DFT results

* TiGeAs (I4mm): r2SCAN+SOC (remark: doubtful: it includes the strain energy of another functional's geometry) formation energy -0.45 eV/atom